Computed values

Task: estimate the r2SCAN-D4/SMD//B3LYP-D4 result for the oxidative attack of H₂O₂ on the In–P bond of the In(OH)₂(H₂O)–PH₂ cluster model of InP in water (3 further explicit waters, etchant at 1 mol/L, multistep oxidation) (remark: this method missed its lab check; includes the metal's uptake of water; the metal may hold too few waters).
Answer: ΔG of the reactant complex vs. separated reactants (25 °C) -30.5 kJ/mol, Gibbs energy of the first transition state relative to the separated reactants (P-O forms, O-O breaks and 2 H transfers, 25 °C) 48.5 kJ/mol, Gibbs energy of the first intermediate relative to the separated reactants (with the bond whole and no new group other than water on the metal after the oxidant has split, 25 °C) -307.6 kJ/mol, Gibbs energy of the second intermediate relative to the separated reactants (with the bond whole and no new group other than water on the metal after the oxidant has split, 25 °C) -337.2 kJ/mol, Gibbs energy of the third activated complex (In-O bond forming) minus the summed Gibbs energies of the individual reactants at 25 °C -318.8 kJ/mol and Gibbs energy of the third intermediate relative to the separated reactants (with the bond whole and a new group other than water on the metal after the oxidant has split, 25 °C) -337.8 kJ/mol

Q: What does r2SCAN+rVV10//rev-vdW-DF2 give for the surface reaction Ta(NH)Cl₂* → TaCl₂* + NH* on the N termination of ε-phase TaN(101̄1) (remark: this method puts whole depositions too far uphill)?
A: The reaction energy with each species adsorbed separately is 0.49 eV.

Task: estimate the r2SCAN+rVV10 result for the reaction MoOF3* + H2 → MoHOF2* + HF on β-Si3N4(0001) with 6.0 OH and 6.0 NH per nm², carrying the product of O-H* + MoOF4 → O-MoOF3* + HF (1.50 nm² cell) (remark: the precursor's own reaction is doubtful; the slab has a lower form).
Answer: q_B(reacting Mo, TS) from Bader charge analysis 2.82 e and q_B(reacting F, TS) from Bader charge analysis -0.73 e

Q: What does r2SCAN+rVV10 give for Si-doped rocksalt Al₀.₆₇Sc₀.₃₃N with Si on 12.5% of cation sites and charge-compensating cation vacancies on 4.17% (stress-free, one quasi-random Al24Sc16Si6N48 cell)?
A: The effective coordination of N atoms is 5.3 and the mean bond length at N sites is 2.060 Å.

Q: What does PBEsol on HSE06 geometries give for interstitial N in beta-Ga2O3 (C2/m) (charge +1, spin 1, about Cs symmetry, nucleus: Ga with 4 O at 1.83 to 1.86 Å, 3.08 Å from the atom with the most spin) (remark: the isotropic part lacks core polarization)?
A: The isotropic hyperfine parameter a(⁶⁹Ga) is -4.53 MHz and the axial hyperfine coupling constant b of ⁶⁹Ga (with A∥ = a + 2b) is 0.34 MHz.

Task: estimate the r2SCAN with HSE06 band edges result for molybdenum replacing magnesium (MoMg) in MgAl₂O₄ spinel (Fd3̄m, no. 227).
Answer: ZPL for capture of a valence-band hole (initial charge state +1) 4.18 eV, Franck–Condon shift for hole capture at charge +1 1.37 eV, average phonon energy for hole capture in charge state +1 84 meV, HR factor S, lower limit (h⁺ capture, charge state +1) 16.4, classical hole capture barrier from the configuration coordinate diagram (initial charge +1) 1.44 eV and PL band width W(300 K) for hole capture by the +1 state 0.83 eV

Q: What does r2SCAN-D4//ωB97X-D3(BJ) give for the gas-phase ion-pair formation e⁻ + SiCl4(NHMe2) → SiCl4⁻ + HNMe2⁺ + e⁻ (remark: not checked against measurements)?
A: The thermochemical onset at 0 K is 7.25 eV.

Q: What does LC-ωPBE-D3(BJ)/SMD//B3LYP-D4 give for the aqueous cleavage of the Zr-N bond of Zr(OH)3-NHZr(OH)3 (a cluster model of the oxidised surface of a nitride of Zr) by water (3 further explicit waters, in pure water, hydrolysis) (remark: this method missed its lab check; the change with temperature is unreliable; rough, as its top isn't a saddle; the metal has fewer neighbors than in many solids, so may react far more easily than its film; the metal may hold too few waters; ωB97M-V's barriers on metals are below measured ones; forms with a further bridge, which can be much lower, were left out)?
A: The log10 of the reaction rate per bond in 1/s from the Eyring equation for pure water at 80 °C is 6.5 and the log10 of the reaction rate per bond in 1/s from the Eyring equation for pure water at 160 °C is 7.9.

Q: What does r2SCAN+rVV10 give for the reaction [C6H6N]* + Hf(NO3)4 → NO3* + [C6H6N]Hf(NO3)3 at a full inhibitor layer of aniline (bound by aniline → C6H6N* + ½ H2; 5.4 per nm²), less one molecule per cell, on Cu (111), bare (1.48 nm² cell) (remark: a surface atom is drawn up, over an unknown barrier; an unconfirmed saddle)?
A: The q_B(reacting Cu, TS) from Bader charge analysis is 0.63 e, the q_B(reacting N, TS) from Bader charge analysis is -1.23 e and the q_B(reacting Hf, TS) from Bader charge analysis is 2.62 e.

Task: estimate the LAK on r2SCAN geometries result for a Ga atom (bonded to 4 O; 3.51 Å from the defect) at an O vacancy (charge +2; the missing O was bonded to 3 In and 1 Ga; nearest metals In at 2.1 Å, Ga at 2.1 Å, In at 2.4 Å, In at 2.7 Å and Ga at 3.1 Å) in amorphous In-Ga oxide (In:Ga = 2:1) (remark: such values missed their lab check; a learned potential made the glass).
Answer: ⁷¹Ga quadrupolar coupling constant C_Q 23.8 MHz

Task: estimate the LAK on r2SCAN geometries result for an O atom (bonded to 2 In and 1 Ga; 2.67 Å from the defect) at interstitial H (charge -1; as H on metal; nearest metals In at 1.9 Å, In at 1.9 Å, Ga at 3.2 Å, Ga at 3.2 Å and Zn at 3.3 Å) in low-density a-InGaZnO₄ model with ρ = 4.75 g·cm⁻³ (remark: such values missed their lab check; a learned potential made the glass; usually not the lowest form at this charge; includes a lasting rearrangement of the glass).
Answer: C_Q (e²qQ/h) of ¹⁷O 3.70 MHz

Task: estimate the r2SCAN+rVV10 result for the band of the symmetric N-H stretch of weakly hydrogen-bonded NH2 bonded to Al and Mo (one mode per cell) at the reacting site after the step N-H* + MoO2Cl2 → N-MoO2Cl* + HCl on (NH₂ + H)/AlN(101̄0) at full coverage (one NH₂ atop each surface Al, one H atop each surface N) (0.9 nm² cell) (remark: the product may have lower forms).
Answer: mean length of the bonds involved in the stretch 1.022 Å, Cartesian IFC between the bonded atoms in the bond direction 38.2 eV/Å² and hydrogen-bonded H···N separation 2.41 Å

Q: What does ωB97M-V//ωB97X-D3(BJ) give for gaseous Ir(EtCp)(CO) (name: carbonyl(ethylcyclopentadienyl)iridium) (remark: the singlet is spin-contaminated, so the true gap may differ much; a ground state's spin is unsure)?
A: The singlet energy relative to the triplet (without ZPE) is 0.07 eV.

Q: What does r2SCAN on r2SCAN+rVV10 geometries give for a surface Ru atom (bonded to H, 6 Al and 4 Ru, and to C of the adsorbate; 0.1 Å above the adsorbate-free surface's top heavy atom; one of 2 alike) beside reacted InMe3 (split into CH3In (on Al and Ru) and 2 × CH3 (on Al and Ru)) on bare RuAl(110) (coverage 1.00 per nm²) (remark: other products may be lower)?
A: The ground-state Bader charge of Ru is -1.57 e, the final-state Bader charge of Ru, including the core-hole charge is -1.43 e and the range of initial-state Ru 3d5/2 core-level shifts among like atoms (max − min) is 0.08 eV.

Task: estimate the r2SCAN+rVV10 result for a free-standing (111) film of 8 cation layers cut from polar orthorhombic (Pca21) ZrO2 (polar axis c, in-plane lattice relaxed, with areas as cut, bare) (remark: not checked against measurements; the k-mesh can miss a band edge).
Answer: EA (bulk band edge, positive polar face) 1.68 eV and E_vac − E_CBM(bulk) at the negative polar face 4.39 eV

Task: estimate the detailed balance with unit sticking on optB88-vdW//rev-vdW-DF2 result for (CH₃)₂NNH₂/Ir(111) (remark: the same calculation in rev-vdW-DF2 missed its lab check on binding energies).
Answer: log₁₀ of the desorption rate coefficient in s⁻¹ at 200 °C -0.2, log₁₀ of the desorption rate coefficient in s⁻¹ at 300 °C 3.0 and log₁₀ of the desorption rate coefficient in s⁻¹ at 400 °C 5.2